Computed values

Calculations on Ti2MnSeS5 (space group Cm) with r2SCAN+rVV10 yield a maximum site-projected spin moment of 3.092 μ_B and an enthalpy of mixing ΔH$_{mix}$ from the C2/m end members Ti$_{2}$MnSe$_{6}$ and Ti$_{2}$MnS$_{6}$ of -7.299 meV atom⁻¹.

With r²SCAN, we obtain for Ga substituting for Au in Sr2Pt3AuSi4 (space group P-4m2) (1 in 4) a mean density of states in a window of roughly ±0.4 eV centred on E$_{F}$ of 0.382 states/eV per atom.

Calculations on the intermetallic ScHf$_{2}$Zn$_{9}$(100) surface (space group C2/m) (8.4 Å slab) with HSE yield a mean density of states in a window of roughly ±0.2 eV centred on E$_{F}$ of 0.434 states/eV per atom.

Calculations on gadolinium yttrium copper oxide (Gd$_{3}$YCu$_{2}$O$_{8}$) (space group Amm2) with MACE-MPA-0 (machine-learned potential) yield a mean atomic volume of 13 Å^3/atom.

Calculations on a neutral oxygen monovacancy (5-fold site) in potassium lithium magnesium oxide (KLiMgO$_{2}$) (space group C2/m) (30-atom supercell, referenced to the pure elements) with r²SCAN yield an energy of formation of 6.8 eV.

Calculations on MoNi7 (space group Amm2) with LDA (VWN) yield a mean density of states in a window of roughly ±0.4 eV centred on E$_{F}$ of 1.424 states/eV per atom.

With r²SCAN, we obtain for a neutral lanthanum monovacancy (site 4 of 5) in intermetallic La$_{14}$InSn (space group P4/mmm) (32-atom supercell, referenced to the pure elements) an energy of formation of 1.5 eV.

With r2SCAN+rVV10, we obtain for the intermetallic V$_{4}$Cr$_{3}$(010) surface (space group Cm) (4.3 Å slab) a calculated band-gap energy of 0.0 eV.

Calculations on a film, in (100) orientation, of intermetallic YIn$_{6}$ (~10 Å thick) with HSE (remark: doubtful) yield a mean density of states in a window of roughly ±0.2 eV centred on E$_{F}$ of 0.383 states/eV per atom.

Calculations on tetragonal potassium trifluoromanganate (space group I4/mcm) with GGA-PBEsol (remark: not the ground state) yield a formation energy per atom of -2.5 eV/atom.

With PET-MAD-S 1.6 (machine-learned potential), we obtain for TaTi4Nb4 (space group Fmm2) a maximum zone-centre phonon frequency ω$_{max}$ of the modelled cell of 219.1 cm⁻¹ and an enthalpy of mixing ΔH$_{mix}$ from the Fmmm end members Ta$_{5}$Nb$_{4}$ and Ti$_{5}$Nb$_{4}$ of 6.902 meV atom⁻¹.

With GGA-PBEsol, we obtain for intermetallic Co$_{3}$Ni$_{3}$In$_{2}$ (space group Amm2) a mean density of states in a window of roughly ±0.4 eV centred on E$_{F}$ of 1.269 states/eV per atom, a spin polarisation in the vicinity of the Fermi level of -59.30 % and a maximum site-projected spin moment of 1.401 μ_B.